Simulation summary

With r2SCAN meta-GGA, we obtain for orthorhombic Rb2MgHF3 (Immm, orthorhombic) a DOS effective mass m_d* of the conduction band of 0.80 m_e, a N_C (300 K) of 1.8e+19 cm^-3, an energy offset of the second conduction band from the first of 1.26 eV, an effective mass of a hole (m*_h) of 2.5 m_e, a valence band DOS mass of 4.7 m_e and an effective density of states at the valence band edge at room temperature of 2.5e+20 cm^-3.
With r2SCAN+rVV10, we obtain for monoclinic Mo3S7Cl4 (P21/c, monoclinic) a DOS effective mass m_d* of the conduction band of 3.9 m_e, a N_C (300 K) of 1.9e+20 cm^-3, an energy offset of the second conduction band from the first of 0.00 eV, an effective mass of a hole (m*_h) of 20 m_e, a valence band DOS mass of 14 m_e and an effective density of states at the valence band edge at room temperature of 1.3e+21 cm^-3.
Calculations on Sr2AlTaO6 (P4/mmm) with r2SCAN meta-GGA yield a DOS effective mass m_d* of the conduction band of 1.4 m_e, a N_C (300 K) of 3.9e+19 cm^-3, an energy offset of the second conduction band from the first of 1.54 eV, an effective mass of a hole (m*_h) of 1.4 m_e, a valence band DOS mass of 2.9 m_e and an effective density of states at the valence band edge at room temperature of 1.2e+20 cm^-3.
Calculations on CaBi2S2F4 (I4/mmm) with r2SCAN meta-GGA yield a DOS effective mass m_d* of the conduction band of 0.59 m_e, a N_C (300 K) of 1.1e+19 cm^-3, an energy offset of the second conduction band from the first of 1.92 eV, an effective mass of a hole (m*_h) of 0.45 m_e, a valence band DOS mass of 3.0 m_e and an effective density of states at the valence band edge at room temperature of 1.3e+20 cm^-3.
Calculations on rhombohedral barium strontium iridium oxide (Ba3SrIrO6) (R-3c, rhombohedral) with r2SCAN meta-GGA yield a DOS effective mass m_d* of the conduction band of 4.4 m_e, a N_C (300 K) of 2.3e+20 cm^-3, a ΔE to next CB (same spin) of 0.00 eV, an E_CBM(opposite spin) − E_CBM of 2.07 eV, an effective mass of a hole (m*_h) of 2.8 m_e and a valence band DOS mass of 2.4 m_e.
Calculations on AgInF4 (Cmmm) with r2SCAN meta-GGA yield a DOS effective mass m_d* of the conduction band of 0.50 m_e, a N_C (300 K) of 9e+18 cm^-3, an energy offset of the second conduction band from the first of 4.47 eV, an effective mass of a hole (m*_h) of 12 m_e, a valence band DOS mass of 18 m_e and an effective density of states at the valence band edge at room temperature of 2e+21 cm^-3.
With r2SCAN+rVV10, we obtain for monoclinic ordered Cs1.5K0.5ThS3 (C2/m, monoclinic) a DOS effective mass m_d* of the conduction band of 0.99 m_e, a N_C (300 K) of 2.5e+19 cm^-3, an energy offset of the second conduction band from the first of 0.33 eV, an effective mass of a hole (m*_h) of 2.2 m_e, a valence band DOS mass of 3.3 m_e and an effective density of states at the valence band edge at room temperature of 1.5e+20 cm^-3.
Calculations on rhombohedral sodium calcium chloride (NaCaCl3) (R-3, rhombohedral) with r2SCAN+rVV10 yield a DOS effective mass m_d* of the conduction band of 0.43 m_e, a N_C (300 K) of 7.1e+18 cm^-3, an energy offset of the second conduction band from the first of 0.67 eV, an effective mass of a hole (m*_h) of 3.6 m_e, a valence band DOS mass of 3.9 m_e and an effective density of states at the valence band edge at room temperature of 1.9e+20 cm^-3.
Calculations on rhombohedral lithium thallium plutonium oxide (LiTl2Pu3O12) (R-3m, rhombohedral) with r2SCAN meta-GGA yield a DOS effective mass m_d* of the conduction band of 3.6 m_e, a N_C (300 K) of 1.7e+20 cm^-3, a ΔE to next CB (same spin) of 0.24 eV, an E_CBM(opposite spin) − E_CBM of 0.08 eV, an effective mass of a hole (m*_h) of 2.8 m_e and a valence band DOS mass of 1.8 m_e.
Calculations on monoclinic barium cadmium neptunium oxide (Ba2CdNpO6) (P21/c, monoclinic) with r2SCAN meta-GGA yield a DOS effective mass m_d* of the conduction band of 11 m_e, a N_C (300 K) of 9.4e+20 cm^-3, a ΔE to next CB (same spin) of 0.00 eV, a valence band DOS mass of 35 m_e, an effective density of states at the valence band edge at room temperature of 5.3e+21 cm^-3 and an energy separation to the next valence band of the same spin of 0.26 eV.
Calculations on Pt2Ga2O7 (Fd-3m) with r2SCAN meta-GGA yield a DOS effective mass m_d* of the conduction band of 2.3 m_e, a N_C (300 K) of 8.5e+19 cm^-3, an energy offset of the second conduction band from the first of 0.15 eV, an effective mass of a hole (m*_h) of 3.4 m_e, a valence band DOS mass of 6.2 m_e and an effective density of states at the valence band edge at room temperature of 3.8e+20 cm^-3.
Calculations on tetragonal copper indium selenide (Cu9In11Se20) (I-4, tetragonal) with r2SCAN+rVV10 yield a DOS effective mass m_d* of the conduction band of 2.7 m_e, a N_C (300 K) of 1.1e+20 cm^-3, an energy offset of the second conduction band from the first of 0.23 eV, an effective mass of a hole (m*_h) of 2.2 m_e, a valence band DOS mass of 2.9 m_e and an effective density of states at the valence band edge at room temperature of 1.2e+20 cm^-3.
Calculations on monoclinic barium tin telluride (Ba2SnTe4) (P21/c, monoclinic) with r2SCAN+rVV10 yield a DOS effective mass m_d* of the conduction band of 0.76 m_e, a N_C (300 K) of 1.7e+19 cm^-3, an energy offset of the second conduction band from the first of 0.07 eV, an effective mass of a hole (m*_h) of 0.54 m_e, a valence band DOS mass of 0.77 m_e and an effective density of states at the valence band edge at room temperature of 1.7e+19 cm^-3.
With r2SCAN+U, we obtain for rhombohedral scandium chromium vanadium oxide (ScCr2VO6) (R3, rhombohedral) a DOS effective mass m_d* of the conduction band of 14 m_e, a N_C (300 K) of 1.2e+21 cm^-3, a ΔE to next CB (same spin) of 0.62 eV, an E_CBM(opposite spin) − E_CBM of 0.60 eV, an effective mass of a hole (m*_h) of 11 m_e and a valence band DOS mass of 13 m_e.
Calculations on monoclinic C15H18BrNO4S (P21, monoclinic) with r2SCAN+rVV10 yield a DOS effective mass m_d* of the conduction band of 6.6 m_e, a N_C (300 K) of 4.3e+20 cm^-3, an energy offset of the second conduction band from the first of 0.00 eV, an effective mass of a hole (m*_h) of 5.8 m_e, a valence band DOS mass of 5.9 m_e and an effective density of states at the valence band edge at room temperature of 3.6e+20 cm^-3.
With r2SCAN+U, we obtain for orthorhombic BaLaCrTiO6 (Pmma, orthorhombic) a DOS effective mass m_d* of the conduction band of 3.8 m_e, a N_C (300 K) of 1.8e+20 cm^-3, a ΔE to next CB (same spin) of 0.00 eV, an effective mass of a hole (m*_h) of 6.0 m_e, a valence band DOS mass of 13 m_e and an effective density of states at the valence band edge at room temperature of 1.2e+21 cm^-3.
Calculations on Cs2SbCl7 (Fm-3m) with r2SCAN+rVV10 yield a DOS effective mass m_d* of the conduction band of 0.32 m_e, a N_C (300 K) of 4.6e+18 cm^-3, an energy offset of the second conduction band from the first of 3.75 eV, an effective mass of a hole (m*_h) of 1.2 m_e, a valence band DOS mass of 9.4 m_e and an effective density of states at the valence band edge at room temperature of 7.2e+20 cm^-3.
Calculations on tetragonal Li2AuPS4 (I-4, tetragonal) with r2SCAN meta-GGA yield a DOS effective mass m_d* of the conduction band of 3.5 m_e, a N_C (300 K) of 1.6e+20 cm^-3, an energy offset of the second conduction band from the first of 0.74 eV, an effective mass of a hole (m*_h) of 1.3 m_e, a valence band DOS mass of 1.9 m_e and an effective density of states at the valence band edge at room temperature of 6.7e+19 cm^-3.
Calculations on hexagonal calcium niobium oxide (CaNb4O11) (P6322, hexagonal) with r2SCAN meta-GGA yield a DOS effective mass m_d* of the conduction band of 11 m_e, a N_C (300 K) of 9.3e+20 cm^-3, an energy offset of the second conduction band from the first of 0.00 eV, an effective mass of a hole (m*_h) of 2.9 m_e, a valence band DOS mass of 3.6 m_e and an effective density of states at the valence band edge at room temperature of 1.7e+20 cm^-3.
Calculations on tetragonal beryllium phosphide (BeP2) (P41212, tetragonal) with r2SCAN meta-GGA yield a DOS effective mass m_d* of the conduction band of 1.8 m_e, a N_C (300 K) of 6.1e+19 cm^-3, an energy offset of the second conduction band from the first of 0.13 eV, an effective mass of a hole (m*_h) of 0.62 m_e, a valence band DOS mass of 1.6 m_e and an effective density of states at the valence band edge at room temperature of 5.1e+19 cm^-3.
Calculations on monoclinic rubidium indium sulfide (RbIn5S8) (C2/m, monoclinic) with r2SCAN meta-GGA yield a DOS effective mass m_d* of the conduction band of 0.20 m_e, a N_C (300 K) of 2.3e+18 cm^-3, an energy offset of the second conduction band from the first of 0.70 eV, an effective mass of a hole (m*_h) of 1.2 m_e, a valence band DOS mass of 3.3 m_e and an effective density of states at the valence band edge at room temperature of 1.5e+20 cm^-3.
With r2SCAN+rVV10, we obtain for KMgBi (P4/nmm) a DOS effective mass m_d* of the conduction band of 0.10 m_e, a N_C (300 K) of 8.2e+17 cm^-3, an energy offset of the second conduction band from the first of 0.55 eV, an effective mass of a hole (m*_h) of 0.53 m_e, a valence band DOS mass of 3.8 m_e and an effective density of states at the valence band edge at room temperature of 1.8e+20 cm^-3.
With r2SCAN+U, we obtain for monoclinic zinc tantalum vanadium oxide (Zn2Ta2VO8) (C2/c, monoclinic) a DOS effective mass m_d* of the conduction band of 5.8 m_e, a N_C (300 K) of 3.5e+20 cm^-3, a ΔE to next CB (same spin) of 0.01 eV, an effective mass of a hole (m*_h) of 12 m_e, a valence band DOS mass of 15 m_e and an effective density of states at the valence band edge at room temperature of 1.4e+21 cm^-3.
Calculations on monoclinic rubidium cadmium protactinium selenide (Rb2CdPaSe4) (P2/m, monoclinic) with r2SCAN+rVV10 yield a DOS effective mass m_d* of the conduction band of 10 m_e, a N_C (300 K) of 8.4e+20 cm^-3, a ΔE to next CB (same spin) of 0.05 eV, a valence band DOS mass of 16 m_e, an effective density of states at the valence band edge at room temperature of 1.7e+21 cm^-3 and an energy separation to the next valence band of the same spin of 0.06 eV.
With r2SCAN meta-GGA, we obtain for orthorhombic Hf(O2)(SO4) (Pnma, orthorhombic) a DOS effective mass m_d* of the conduction band of 4.6 m_e, a N_C (300 K) of 2.5e+20 cm^-3, an energy offset of the second conduction band from the first of 0.00 eV, an effective mass of a hole (m*_h) of 3.1 m_e, a valence band DOS mass of 12 m_e and an effective density of states at the valence band edge at room temperature of 1.1e+21 cm^-3.
With r2SCAN+rVV10, we obtain for HgUO4 (Cmmm) a DOS effective mass m_d* of the conduction band of 7.5 m_e, a N_C (300 K) of 5.1e+20 cm^-3, an energy offset of the second conduction band from the first of 0.05 eV, an effective mass of a hole (m*_h) of 2.4 m_e, a valence band DOS mass of 4.8 m_e and an effective density of states at the valence band edge at room temperature of 2.7e+20 cm^-3.
Calculations on orthorhombic potassium gallium antimonide (K2GaSb2) (Pnma, orthorhombic) with r2SCAN+rVV10 yield a DOS effective mass m_d* of the conduction band of 1.3 m_e, a N_C (300 K) of 3.5e+19 cm^-3, an energy offset of the second conduction band from the first of 0.28 eV, an effective mass of a hole (m*_h) of 3.5 m_e, a valence band DOS mass of 9.0 m_e and an effective density of states at the valence band edge at room temperature of 6.7e+20 cm^-3.
With r2SCAN meta-GGA, we obtain for K2Pb2O3 (I213) a DOS effective mass m_d* of the conduction band of 2.1 m_e, a N_C (300 K) of 7.5e+19 cm^-3, an energy offset of the second conduction band from the first of 0.00 eV, an effective mass of a hole (m*_h) of 0.34 m_e, a valence band DOS mass of 0.32 m_e and an effective density of states at the valence band edge at room temperature of 4.6e+18 cm^-3.
With r2SCAN+rVV10, we obtain for Rb2SrNpS4 (P2/m) a DOS effective mass m_d* of the conduction band of 8.2 m_e, a N_C (300 K) of 5.9e+20 cm^-3, a ΔE to next CB (same spin) of 0.00 eV, an E_CBM(opposite spin) − E_CBM of 0.96 eV, an effective mass of a hole (m*_h) of 2.4 m_e and a valence band DOS mass of 2.7 m_e.
With r2SCAN meta-GGA, we obtain for monoclinic CsRbK2Sb2O5 (Cm, monoclinic) a DOS effective mass m_d* of the conduction band of 4.2 m_e, a N_C (300 K) of 2.2e+20 cm^-3, an energy offset of the second conduction band from the first of 0.07 eV, an effective mass of a hole (m*_h) of 3.9 m_e, a valence band DOS mass of 4.2 m_e and an effective density of states at the valence band edge at room temperature of 2.1e+20 cm^-3.
Calculations on tetragonal potassium molybdenum bromide (K2MoBr6) (I4/m, tetragonal) with r2SCAN+U+rVV10 yield a DOS effective mass m_d* of the conduction band of 5.4 m_e, a N_C (300 K) of 3.2e+20 cm^-3, a ΔE to next CB (same spin) of 1.44 eV, an effective mass of a hole (m*_h) of 2.7 m_e, a valence band DOS mass of 3.7 m_e and an effective density of states at the valence band edge at room temperature of 1.8e+20 cm^-3.
Calculations on rock-salt CsF with r2SCAN meta-GGA yield a DOS effective mass m_d* of the conduction band of 0.48 m_e, a N_C (300 K) of 8.3e+18 cm^-3, an energy offset of the second conduction band from the first of 2.22 eV, an effective mass of a hole (m*_h) of 2.1 m_e, a valence band DOS mass of 7.9 m_e and an effective density of states at the valence band edge at room temperature of 5.5e+20 cm^-3.